Simulation summary

According to ωB97X-D3(BJ), the gas-phase silylation Pt(CH3)2(cod) + Si2H6 → Pt(SiH3)(CH3)(cod) + SiH3CH3 (cod: 1,5-cyclooctadiene) has a reaction entropy change ΔS at 298 K and a pressure of 1 bar of 9.5 J/(mol K) and a zero-point energy difference (products minus reactants) of 1.0 kJ mol⁻¹.